tetragonal Gd4Cu2O (I4/mmm), (100) face
functional: r2SCAN
electron work function: 2.86 eV